Simulation summary

YCuSi in P4/nmm, no. 129; PET-OMat-S (machine-learned potential) (remark: without LO-TO splitting); ω_max(Γ) 293 cm^-1